Computed values

## Ti2Si3 [P63/mmc], neutral Ti vacancy, 40-atom cell, Si-rich
r2SCAN meta-GGA results
formation energy: 2.3 eV